| Compound | System | Functional | Remark | d_min(Hf_ads-F_surf) [Å] | d_min(N_ads-Hf_surf) [Å] | d_min(Hf_ads-O_surf) [Å] | Maximum change in Hf–N bond length upon adsorption [Å] | Maximum change in Hf–C bond length upon adsorption [Å] | Maximum change in C–N bond length upon adsorption [Å] |
|---|---|---|---|---|---|---|---|---|---|
| HfCp(NMe2)3 adsorbed on fluorinated monoclinic HfO2(001), with 7.6 bridging F per nm² | coverage 0.95 per nm², intact | r2SCAN+rVV10 | one of several forms of this termination; the surface is metastable, as it has a lower form | 2.40 | 2.23 | 2.24 | 0.364 | 0.092 | 0.046 |